Calculated properties

At the GGA-PBE level, ZnCdCuO3 (Imm2) (remark: doubtful) shows a DOS near E_F (about ±0.2 eV) of 0.116 states/eV per atom and a spin polarisation in the vicinity of the Fermi level of -56.07 %.